Computed values

rev-vdW-DF2 predicts that Rh grown pseudomorphically on Au(110) (remark: the same calculation in r2SCAN+rVV10 missed its lab check on wetting) has an energy per atom to add monolayer 1 from the unstrained bulk metal (negative if it wets) of 1.24 eV, an energy per atom to add monolayer 2 from the unstrained bulk metal of 0.38 eV, a change in surface energy from the first monolayer, against the bulk metal of 1.65 J/m², a binding energy per atom of the first monolayer against free atoms (positive if bound) of 4.87 eV and an energy per atom to bury the first monolayer under the substrate's top layer of -0.43 eV.
r²SCAN+rVV10 gives pseudomorphic Al on bare TaC(100) (remark: this method missed its lab check on wetting) an energy per atom to add monolayer 1 from the unstrained bulk metal (negative if it wets) of 0.08 eV, an energy per atom to add monolayer 2 from the unstrained bulk metal of -0.03 eV, an energy per atom to add monolayer 3 from the unstrained bulk metal of 0.27 eV, a change in surface energy from the first monolayer, against the bulk metal of 0.13 J/m² and a binding energy per atom of the first monolayer against free atoms (positive if bound) of 3.66 eV.
rev-vdW-DF2 predicts that pseudomorphic Al on W(110) (remark: the same calculation in r2SCAN+rVV10 missed its lab check on wetting) has an energy per atom to add monolayer 1 from the unstrained bulk metal (negative if it wets) of -0.88 eV, an energy per atom to add monolayer 2 from the unstrained bulk metal of -0.17 eV, an energy per atom to add monolayer 3 from the unstrained bulk metal of 0.05 eV, a change in surface energy from the first monolayer, against the bulk metal of -1.97 J/m², a binding energy per atom of the first monolayer against free atoms (positive if bound) of 4.22 eV and an energy per atom to bury the first monolayer under the substrate's top layer of 1.05 eV.
r²SCAN+rVV10 predicts that V grown pseudomorphically on Pd(110) (remark: this method missed its lab check on wetting; the program warned about an electronic state; the slab's magnetism may be an artefact) has an energy per atom to add monolayer 1 from the unstrained bulk metal (negative if it wets) of -0.30 eV, a change in surface energy from the first monolayer, against the bulk metal of -0.44 J/m² and a binding energy per atom of the first monolayer against free atoms (positive if bound) of 5.21 eV.
DFT (PBEsol) predicts that a coherent Rh film on TiN(111) whose next N plane is entirely O (remark: the same calculation in r2SCAN+rVV10 missed its lab check on wetting; an idealized termination) has an energy per atom to add monolayer 1 from the unstrained bulk metal (negative if it wets) of 2.32 eV, an energy per atom to add monolayer 2 from the unstrained bulk metal of 0.17 eV, an energy per atom to add monolayer 3 from the unstrained bulk metal of 0.34 eV, a change in surface energy from the first monolayer, against the bulk metal of 4.82 J/m² and a binding energy per atom of the first monolayer against free atoms (positive if bound) of 4.35 eV.
RPBE predicts that a coherent epitaxial Ru layer on clean TiC(100) (remark: the same calculation in r2SCAN+rVV10 missed its lab check on wetting) has an energy per atom to add monolayer 1 from the unstrained bulk metal (negative if it wets) of 1.08 eV, an energy per atom to add monolayer 2 from the unstrained bulk metal of -0.03 eV, an energy per atom to add monolayer 3 from the unstrained bulk metal of 0.61 eV, a change in surface energy from the first monolayer, against the bulk metal of 1.86 J/m² and a binding energy per atom of the first monolayer against free atoms (positive if bound) of 4.89 eV.
DFT (PBEsol) predicts that Nb grown pseudomorphically on Pd(111) (remark: the same calculation in r2SCAN+rVV10 missed its lab check on wetting) has an energy per atom to add monolayer 1 from the unstrained bulk metal (negative if it wets) of 0.17 eV, an energy per atom to add monolayer 2 from the unstrained bulk metal of 0.09 eV, an energy per atom to add monolayer 3 from the unstrained bulk metal of 0.30 eV, a change in surface energy from the first monolayer, against the bulk metal of 0.41 J/m² and an energy per atom to bury the first monolayer under the substrate's top layer of -1.04 eV.
rev-vdW-DF2 predicts that Al grown pseudomorphically on V(100) (remark: the same calculation in r2SCAN+rVV10 missed its lab check on wetting) has an energy per atom to add monolayer 1 from the unstrained bulk metal (negative if it wets) of -1.11 eV, an energy per atom to add monolayer 2 from the unstrained bulk metal of 0.11 eV, an energy per atom to add monolayer 3 from the unstrained bulk metal of 0.02 eV, a change in surface energy from the first monolayer, against the bulk metal of -2.01 J/m², a binding energy per atom of the first monolayer against free atoms (positive if bound) of 4.46 eV and an energy per atom to bury the first monolayer under the substrate's top layer of 1.20 eV.
DFT (PBEsol) predicts that Ag grown pseudomorphically on Hf(0001) (remark: the same calculation in r2SCAN+rVV10 missed its lab check on wetting) has an energy per atom to add monolayer 1 from the unstrained bulk metal (negative if it wets) of -0.42 eV, an energy per atom to add monolayer 2 from the unstrained bulk metal of 0.16 eV, an energy per atom to add monolayer 3 from the unstrained bulk metal of 0.20 eV, a change in surface energy from the first monolayer, against the bulk metal of -0.78 J/m², a binding energy per atom of the first monolayer against free atoms (positive if bound) of 3.51 eV and an energy per atom to bury the first monolayer under the substrate's top layer of 0.88 eV.
DFT (PBEsol) predicts that Ni grown pseudomorphically on Mo(100) (remark: the same calculation in r2SCAN+rVV10 missed its lab check on wetting) has an energy per atom to add monolayer 1 from the unstrained bulk metal (negative if it wets) of -0.41 eV, an energy per atom to add monolayer 2 from the unstrained bulk metal of -0.04 eV, an energy per atom to add monolayer 3 from the unstrained bulk metal of 0.44 eV, a change in surface energy from the first monolayer, against the bulk metal of -0.67 J/m², a binding energy per atom of the first monolayer against free atoms (positive if bound) of 5.87 eV and an energy per atom to bury the first monolayer under the substrate's top layer of 0.73 eV.
DFT (PBEsol) predicts that Pd grown pseudomorphically on Mo(100) (remark: the same calculation in r2SCAN+rVV10 missed its lab check on wetting) has an energy per atom to add monolayer 1 from the unstrained bulk metal (negative if it wets) of -0.81 eV, an energy per atom to add monolayer 2 from the unstrained bulk metal of -0.14 eV, an energy per atom to add monolayer 3 from the unstrained bulk metal of 0.21 eV, a change in surface energy from the first monolayer, against the bulk metal of -1.32 J/m², a binding energy per atom of the first monolayer against free atoms (positive if bound) of 5.25 eV and an energy per atom to bury the first monolayer under the substrate's top layer of 1.82 eV.
RPBE gives pseudomorphic Ta on Re(0001) (remark: the same calculation in r2SCAN+rVV10 missed its lab check on wetting) an energy per atom to add monolayer 1 from the unstrained bulk metal (negative if it wets) of 0.20 eV, an energy per atom to add monolayer 2 from the unstrained bulk metal of 0.24 eV, an energy per atom to add monolayer 3 from the unstrained bulk metal of 0.29 eV, a change in surface energy from the first monolayer, against the bulk metal of 0.48 J/m², a binding energy per atom of the first monolayer against free atoms (positive if bound) of 7.27 eV and an energy per atom to bury the first monolayer under the substrate's top layer of 0.17 eV.
rev-vdW-DF2 predicts that Ru grown pseudomorphically on Ta(110) (remark: the same calculation in r2SCAN+rVV10 missed its lab check on wetting) has an energy per atom to add monolayer 1 from the unstrained bulk metal (negative if it wets) of -0.14 eV, an energy per atom to add monolayer 2 from the unstrained bulk metal of 0.83 eV, an energy per atom to add monolayer 3 from the unstrained bulk metal of 0.39 eV, a change in surface energy from the first monolayer, against the bulk metal of -0.28 J/m², a binding energy per atom of the first monolayer against free atoms (positive if bound) of 7.30 eV and an energy per atom to bury the first monolayer under the substrate's top layer of -0.02 eV.
r²SCAN+rVV10 gives Ir grown pseudomorphically on Pd(110) (remark: this method missed its lab check on wetting; the program warned about an electronic state; the slab's magnetism may be an artefact) an energy per atom to add monolayer 1 from the unstrained bulk metal (negative if it wets) of 1.15 eV, an energy per atom to add monolayer 3 from the unstrained bulk metal of 0.27 eV, a change in surface energy from the first monolayer, against the bulk metal of 1.72 J/m², a binding energy per atom of the first monolayer against free atoms (positive if bound) of 6.43 eV and an energy per atom to bury the first monolayer under the substrate's top layer of -0.60 eV.
r²SCAN+rVV10 gives pseudomorphic Au on monolayer WS2 (remark: this method missed its lab check on wetting) an energy per atom to add monolayer 1 from the unstrained bulk metal (negative if it wets) of 1.22 eV, an energy per atom to add monolayer 2 from the unstrained bulk metal of 0.15 eV, an energy per atom to add monolayer 3 from the unstrained bulk metal of -0.05 eV, a change in surface energy from the first monolayer, against the bulk metal of 2.25 J/m² and a binding energy per atom of the first monolayer against free atoms (positive if bound) of 2.59 eV.
rev-vdW-DF2 predicts that Co grown pseudomorphically on Rh(100) (remark: the same calculation in r2SCAN+rVV10 missed its lab check on wetting) has an energy per atom to add monolayer 1 from the unstrained bulk metal (negative if it wets) of 0.18 eV, an energy per atom to add monolayer 2 from the unstrained bulk metal of 0.03 eV, an energy per atom to add monolayer 3 from the unstrained bulk metal of 0.10 eV, a change in surface energy from the first monolayer, against the bulk metal of 0.39 J/m², a binding energy per atom of the first monolayer against free atoms (positive if bound) of 4.99 eV and an energy per atom to bury the first monolayer under the substrate's top layer of -0.06 eV.
DFT (PBEsol) predicts that Os grown pseudomorphically on Rh(100) (remark: the same calculation in r2SCAN+rVV10 missed its lab check on wetting) has an energy per atom to add monolayer 1 from the unstrained bulk metal (negative if it wets) of 0.76 eV, an energy per atom to add monolayer 2 from the unstrained bulk metal of 0.04 eV, an energy per atom to add monolayer 3 from the unstrained bulk metal of 0.19 eV, a change in surface energy from the first monolayer, against the bulk metal of 1.71 J/m², a binding energy per atom of the first monolayer against free atoms (positive if bound) of 8.70 eV and an energy per atom to bury the first monolayer under the substrate's top layer of -0.81 eV.
DFT (PBEsol) gives Co grown pseudomorphically on V(110) (remark: the same calculation in r2SCAN+rVV10 missed its lab check on wetting) an energy per atom to add monolayer 1 from the unstrained bulk metal (negative if it wets) of -0.17 eV, an energy per atom to add monolayer 2 from the unstrained bulk metal of 0.28 eV, a change in surface energy from the first monolayer, against the bulk metal of -0.45 J/m², a binding energy per atom of the first monolayer against free atoms (positive if bound) of 5.99 eV and an energy per atom to bury the first monolayer under the substrate's top layer of 0.20 eV.
DFT (PBEsol) predicts that a coherent epitaxial Hf layer on clean MgO(100) (remark: the same calculation in r2SCAN+rVV10 missed its lab check on wetting) has an energy per atom to add monolayer 1 from the unstrained bulk metal (negative if it wets) of 1.51 eV, an energy per atom to add monolayer 2 from the unstrained bulk metal of -0.32 eV, an energy per atom to add monolayer 3 from the unstrained bulk metal of 0.10 eV, a change in surface energy from the first monolayer, against the bulk metal of 2.74 J/m² and a binding energy per atom of the first monolayer against free atoms (positive if bound) of 5.55 eV.
DFT (PBEsol) gives V grown pseudomorphically on Cu(110) (remark: the same calculation in r2SCAN+rVV10 missed its lab check on wetting) an energy per atom to add monolayer 1 from the unstrained bulk metal (negative if it wets) of 1.11 eV, an energy per atom to add monolayer 2 from the unstrained bulk metal of -0.09 eV, a change in surface energy from the first monolayer, against the bulk metal of 1.98 J/m² and an energy per atom to bury the first monolayer under the substrate's top layer of -0.51 eV.
RPBE predicts that Pt grown pseudomorphically on Au(110) (remark: the same calculation in r2SCAN+rVV10 missed its lab check on wetting; includes a change of the substrate itself) has an energy per atom to add monolayer 1 from the unstrained bulk metal (negative if it wets) of 0.65 eV, a change in surface energy from the first monolayer, against the bulk metal of 0.84 J/m², a binding energy per atom of the first monolayer against free atoms (positive if bound) of 4.18 eV and an energy per atom to bury the first monolayer under the substrate's top layer of -0.33 eV.